Computed values

crystal  symmetry  system  method  volume per atom [Å³ per atom]
Ga3AlPAs3  Pmm2  -  GFN1-xTB (tight binding)  23.1
InGa2N2As  P3m1  at 15 GPa  vdW-DF-cx  14.9
rhombohedral BiAlSb2S6  R3m  -  HSE06+D3(BJ)  22.0
triclinic TaMoCoPt  P-1  -  DFT-r2SCAN  14.5
AlInWO6  P312  -  DFT-PBEsol  10.5
tetragonal Pd4PtAg4  I4/mmm  uniaxial strain ε = +2% along [001]  r2SCAN+rVV10  15.7
Ga2Te3  I41md  -1.5% biaxial strain in the (001) plane  rev-vdW-DF2  35.0
orthorhombic LaAg4In  Cmmm  -  PET-OMAD-S (machine-learned potential)  21.2
orthorhombic Na2GeClBr3  Immm  -  rev-vdW-DF2  31.0
orthorhombic As2S5  Fdd2  -  DFT (LDA)  24.3
trigonal NiCu2  P-3m1  -  SG4  11.0
monoclinic Fe9Ge  C2/m  at 10 GPa  DFT-HSE06  11.7